Calculated properties

Task: estimate the DFT (PBE) result for Zr3TiO8 (#215).
Answer: lattice constant a 5.111 Å, density 5.593 g/cm³, mean distance to the nearest neighbour 2.013 Å and mean distance from Zr to its 8 nearest neighbours 2.232 Å

Q: What does PW91 give for the (11-20) surface plane of Ga2AlP2Sb (#156) (4.1 Å thick film) (remark: doubtful: it includes the strain energy of another functional's geometry)?
A: The surface energy is 0.46 J/m².